## tetragonal ZrTiZnGa (space group I4̄m2)
MS1 results
cell volume per atom: 16.9 Å³ per atom